Simulation summary

Task: estimate the PBE result for Ti2TaWCo8 [R3m].
Answer: formation energy -0.2 eV per atom